SrCu2In5 in C2/m was studied in r²SCAN, where its cell volume per atom equals 22.9 A^3/atom.

A neutral cadmium vacancy defect (site 1 of 3) in Cd5ZnS3Se3 in R3 (24-atom cell) was studied in vdW-DF-cx (remark: doubtful), where its total magnetization of the cell equals 0.468 μB and its maximum spin magnetic moment on a single atom equals 0.119 μB.

Within r²SCAN, Cu4Si2SeS5 in Cm is found to have a mh* (harmonic average over directions) of 0.757 m_e and a mixing enthalpy with respect to Cmc21 Cu2SiS3 and Cmc21 Cu2SiSe3 of 1.232 meV per atom.

Within HSE03+SOC, the Nb4Ru (110) surface in C2/m (12.7 Å film) is found to have a theoretical band gap Eg of 0.00 eV.

Within r²SCAN, Cs2Fe4SbP3 in Amm2 is found to have a theoretical band gap Eg of 0.00 eV.

Within r²SCAN, an antimony-for-arsenic substitution in KNa2AsI6 in R3 (1 in 4) is found to have a lattice parameter along the a axis of 7.994 angstrom, a c-axis lattice parameter of 21.91 angstrom, a mean distance between the dopant and its 6 nearest neighbours of 3.049 angstrom and a change in average atomic volume of 1.189 %.

The (001) surface of WRh2 in I41/amd (5.7 Å film) was studied in PET-MAD-S 1.6 (machine-learned potential), where its surface energy equals 3.74 J m⁻².

A (100)-oriented film of Hf3Si (about 11 Å thick) was studied in r²SCAN, where its D(E) averaged from about 0.2 eV below to about 0.2 eV above EF equals 0.787 states/eV per atom.

CsRbAs3 in Fmmm was studied in PBEsol, where its theoretical max. energy gap near EF equals 0.322 eV and its theoretical HOMO-LUMO gap equals 0.322 eV.

Within LDA, a bismuth-for-aluminum substitution in B2 ruthenium aluminide (1 in 16) is found to have a D(E) averaged from about 0.4 eV below to about 0.4 eV above EF of 0.728 states/eV per atom.

A neutral Mg vacancy (next to 10 Mg and 2 Ni) in Mg5Ni in P-62m (36-atom cell) was studied in r²SCAN, where its avg. 1NN radial relaxation around the defect (+ outward, − inward) equals -0.114 angstrom and its maximum atomic displacement in the host lattice equals 0.866 angstrom.

Within BEEF-vdW, an antimony-for-lithium substitution in trigonal lithium niobate (1 in 8) (remark: doubtful: the moment doesn't fit the electron count, so bands are partly filled on this k-mesh) is found to have a total magnetization of the cell of 0.740 μB and a maximum spin magnetic moment on a single atom of 0.172 μB.

Within r²SCAN, CaBi2O6 in P-31m is found to have a mh* (harmonic average over directions) of 3.609 m_e.

A (100)-oriented film of Pd2ZnIn2 (about 10 Å thick (on the ordered crystal's own axes), with Sn for the outermost In) was studied in PBEsol, where its average nearest-neighbor distance equals 2.638 angstrom, its height difference Δz between the highest and lowest atoms equals 9.167 angstrom and its dNN between a substituted site and the rest of the film equals 2.855 angstrom.

Within PBEsol, the (100) surface of SrLa7 in Immm (7.4 Å film) is found to have a theoretical band gap Eg of 0.00 eV.

Within r²SCAN, the (001) surface of AuBiO2 in P21/m (11.8 Å film) is found to have an electron affinity of 3.15 eV.

the Mg4IrPtSi2 (11-20) surface in P-6m2 (6.3 Å film) was studied in PBEsol, where its surface energy equals 1.37 J m⁻².

Within r²SCAN, TiNb2Ga3 in P2/m is found to have a lattice parameter along the a axis of 3.970 angstrom, a b of 4.084 angstrom, a c-axis lattice parameter of 6.243 angstrom, a theoretical density of 7.660 g cm⁻³, an average nearest-neighbor distance of 2.785 angstrom and an average distance from Ti to its 12 nearest neighbors of 2.821 angstrom.

Within vdW-DF2, YSc4 in C2/m is found to have a D(E) averaged from about 0.4 eV below to about 0.4 eV above EF of 1.870 states/eV per atom.

Within PBEsol, the SrSbO2Cl (010) surface in P2_1/m (4.2 Å film) is found to have a surface energy of 0.40 J m⁻².

HgTe (mercury telluride) in P4_2/mnm was studied in MACE-MPA-0+D3(BJ) (machine-learned potential), where its formation energy per atom equals -0.03 eV per atom. Experiment gives HgTe (F-43m) a formation enthalpy of -7.6 kcal/mol (298 K).

A chlorine-for-sulfur substitution (site 1 of 3) in HfSnS3Se in P-1 (1 in 12) was studied in BEEF-vdW (remark: doubtful: it includes the strain energy of another functional's geometry), where its substitution energy equals -0.27 eV.

A sheet of InTaOBr4 in C2 (2 layers) was studied in HSE06, where its theoretical Eg^dir equals 2.031 eV and its mh* (harmonic average over directions) equals 0.439 m_e.

Within PET-OMat-S (machine-learned potential), a calcium-for-potassium substitution (site 3 of 3) in K3NaZn2Sn2 in Pm (1 in 12) is found to have a substitution energy of -0.14 eV.

Hf substituting for Ca (14-fold site) in SrCa8Mg4 in C2/m (1 in 16) was studied in LDA (remark: doubtful: it includes the strain energy of another functional's geometry), where its substitution energy equals 2.10 eV.

The (010) surface of Mg2Y3Au3Zn in Amm2 (19.5 Å film) was studied in optB88-vdW, where its work function Φ equals 2.89 eV.

A neutral iron vacancy defect (next to 6 Fe, 4 Ti and 4 Zr) in ZrTi2Fe3 in P4/mmm (54-atom cell, from the pure elements) was studied in HSE06 (remark: doubtful: it includes the strain energy of another functional's geometry), where its formation energy equals 0.90 eV.

A neutral Te vacancy (site 2 of 4) in Pb2SnSeTe2 in P1 (24-atom cell, from the pure elements) was studied in LDA (remark: doubtful: it includes the strain energy of another functional's geometry), where its formation energy equals 2.07 eV.

ordered ZnS0.8Te0.2 in I-4 was studied in Stillinger-Weber (force field), where its softest optical mode frequency at q = 0 (negative if unstable) equals 112.9 cm-1.

TiSi2O6 in Cc was studied in HSE06, where its theoretical band gap Eg equals 6.18 eV.

Within PBE0@PBE, Ge3Si3N8 in P3 is found to have a theoretical max. energy gap near EF of 5.695 eV and a theoretical HOMO-LUMO gap of 5.695 eV.

A freestanding sheet of Ga2Te5 (digallium pentatelluride) in Cmc2_1 (2 layers) was studied in PBEsol+D3 (remark: doubtful), where its ionization potential equals 4.74 eV.